DFT results

Compound, Symmetry, System, Functional, Remark, Energy relative to the parallel start [meV per Ni atom]
tetragonal nickel oxide NiO, I4/mmm, up-up-down spin configuration, LDA, doubtful, -58.73